Computed values

cubic HfC (100)/bcc W (100) interface, fit 2 | r2SCAN+rVV10 | work of separation 5.93 J/m² | shortest distance across 2.11 Å | contact potential -0.165 eV
fcc Ag (111)/pyroxene-type BiGaO₃ (100) interface | r2SCAN+rVV10 (remark: this method failed a lab check: work of separation) | work of separation 0.749 J/m²
spinel zinc indate | DFT (r2SCAN) | volume 12.7 Å³/atom
orthorhombic Ge₂ON₂ (100) on hexagonal MoSe₂ (0001) | r2SCAN+rVV10 with HSE06 band edges | valence offset (film less substrate) -2.19 eV | conduction offset (film less substrate) 0.866 eV
tetragonal BaZrN₂ (001) on orthorhombic CsPbBr₃ (010) | r2SCAN+rVV10 with HSE06 band edges | valence offset (film less substrate) 0.520 eV | conduction offset (film less substrate) 0.836 eV
tetragonal XeF₂ (211) on trigonal SiO₂ (011̄1), fit 2 | r2SCAN+rVV10 with HSE06 band edges | valence offset (film less substrate) 1.00 eV | conduction offset (film less substrate) -2.98 eV
rhombohedral RbSmSe₂ (0001)/hexagonal MoTe₂ (0001) interface, fit 2 | r2SCAN+rVV10 | work of separation 0.269 J/m² | shortest distance across 3.60 Å | interface dipole -2.72 eV
tetragonal Ga₂AsP (100) [zincblende (110)]/cubic K₂Se (111) interface, fit 3 | r2SCAN+rVV10 | work of separation 0.207 J/m² | shortest distance across 3.16 Å | interface dipole 0.947 eV
orthorhombic SrSi₆N₈ (100)/hexagonal AlN (101̄0) interface | r2SCAN+rVV10 | work of separation 3.27 J/m² | shortest distance across 1.78 Å | interface dipole 1.84 eV
orthorhombic HfSi₂ (010)/TiSi₂ (010) [Cmcm] interface | r2SCAN+rVV10 | work of separation 4.98 J/m² | shortest distance across 2.64 Å | contact potential -0.0813 eV
cubic Cs₂TeBr₆ (111) on cubic GaAs (111)A, fit 2 | r2SCAN+rVV10 with HSE06 band edges | valence offset (film less substrate) -2.30 eV | conduction offset (film less substrate) -1.17 eV
B2 ErMg (100)/orthorhombic NiSi (111) interface, fit 4 | r2SCAN+rVV10 | work of separation 3.64 J/m² | shortest distance across 2.45 Å | contact potential -1.42 eV